r2SCAN predicts that PdTa (P4/nmm) has a ρ_calc of 14.57 g/cc, a decomposition energy ΔEd (compound minus competing phases) of -11 meV per atom, a cohesive energy Ec of 6.37 eV atom⁻¹ and a DOS(EF) of 0.48 per eV per atom.
r2SCAN gives Be2MnSi (I-4m2) an average formation energy E_f for a vacancy set of 1.84 eV.
HSE06 gives Na4S4Zr (P42/nmc) a calculated Eg (direct) of 3.78 eV.
r2SCAN for the defects, against the other code's G0W0 band edges predicts that O4Sn2Ti (P42/mbc) has an E_CBM(G0W0) − EF at the n-type doping limit of 0.28 eV.
PBEsol gives HgS2Y4 (Cmcm) a mean specific surface energy of the Wulff polyhedron of 1.028 J/m², a Wulff area fraction of the main facet family of 50 %, an equilibrium morphology flatness of 1.03, an elongation ratio of the Wulff shape of 1.08, a sphericity of the Wulff shape of 0.90 and a formation energy at a particle size of 5 nm of -1.249 eV atom⁻¹.
r2SCAN gives Al7LiN16Ti8 (P-1) an elastic shear modulus of 196 GPa and an E of 473 GPa.
r2SCAN predicts that Fe6Ge6Mn (P6/mmm) has a volume per atom of 13.6 A^3/atom.
r2SCAN+rVV10 gives TaS5 (Cmcm) a ρ_calc of 4.49 g/cc, a decomposition energy ΔEd (compound minus competing phases) of 153 meV per atom, a cohesive energy Ec of 4.44 eV atom⁻¹ and a DOS(EF) of 0.25 per eV per atom.
r2SCAN gives B8Nb7Ru6(41-50) surface (P6/m) a surface energy σ of 3.35 J/m².
r2SCAN+D4 predicts that AsSbTe3 (Pnma) has a net magnetization of 0.00 μ_B/atom.
HSE06 gives AgHg2GaS4 (Pmn21) a calculated E_gap of 1.30 eV.
r2SCAN+rVV10 predicts that AsLa5Pb2(120) surface (Pbam) has a surface energy σ of 1.04 J/m².
r2SCAN+rVV10 predicts that BiSnTe3 (P-31m) has a ρ_calc of 6.50 g/cc, a decomposition energy ΔEd (compound minus competing phases) of 46 meV per atom and a cohesive energy Ec of 2.88 eV atom⁻¹.
LDA predicts that AsSb(0001) surface (R3m) has a surface energy σ of 0.38 J/m².
r2SCAN predicts that AsHNTi3 (Cmcm) has a volume per atom of 11.4 A^3/atom.
r2SCAN gives CuTi5 (Cmmm) an elastic shear modulus of 45 GPa and an E of 118 GPa.
r2SCAN predicts that Ca3MgO (Pm-3m) has a net magnetization of 0.00 μ_B/atom.
r2SCAN gives AlCoRuTi(110) surface (F-43m) (non-spin-polarized) a workfunction of 4.52 eV.
G0W0 with spin-orbit coupling gives O24Ti7Zr5 (Pc) a calculated E_gap of 5.04 eV.
r2SCAN+rVV10 gives NaNb2Te4 (P3m1) (remark: the magnetic order is undecided) a site magnetic moment (max.) of 0.13 Bohr magnetons, a saturation magnetisation μ_0M_s of 0.02 T, an absolute value of the spin polarization at EF of 31 % and an energy gain of the FM state over the most stable alternative spin configuration of 0.0 meV per magnetic atom.
r2SCAN gives Ba3Ag4Sn4 (Immm) an elastic shear modulus of 19 GPa and an E of 51 GPa.
r2SCAN gives HfMnSi (Pnma) a calculated E_gap of 0.00 eV.
an optimally tuned hybrid (PBE-based) gives GeHf3O12Sr4 (P-1) an optimally tuned αSR of 25.9 % and a spread of the Wannier function used for tuning of 1.16 Å².
r2SCAN+rVV10 gives Bi4GaIn3 (P-43m) a volume per atom of 32.3 A^3/atom.
HSE06 gives CoV16Si7O56 (R-3) a calculated E_gap of 2.24 eV.
r2SCAN predicts that HgO2Zn (C2/c) has a ρ_calc of 8.77 g/cc, a decomposition energy ΔEd (compound minus competing phases) of 55 meV per atom and a cohesive energy Ec of 2.87 eV atom⁻¹.
r2SCAN gives NiO6PbSr3(11-23) surface (R-3c) a surface energy σ of 1.09 J/m².
r2SCAN predicts that the (11-24) surface of NdPdSb (P63/mmc) has a surface energy σ of 0.95 J/m².
r2SCAN+rVV10 predicts that GeSc6Te5 (C2/m) has a bulk modulus K of 68 GPa.
HSE06 predicts that W7TeO24 (P1) has a calculated E_gap of 3.21 eV.
vdW-DF-cx gives the (20-1) surface of Ta2Te3 (C2/m) a surface energy σ of 0.19 J/m².
r2SCAN gives BiMnNi (F-43m) a site magnetic moment (max.) of 4.02 Bohr magnetons, a saturation magnetisation μ_0M_s of 0.87 T, an absolute value of the spin polarization at EF of 40 % and an energy gain of the FM state over the most stable alternative spin configuration of 131 meV per magnetic atom.